First-principles data

formula, symmetry, system, theory, static relative permittivity
Ti2Ge5C7, R3m, under biaxial strain of -2.4% in the (0001) plane, r2SCAN, 15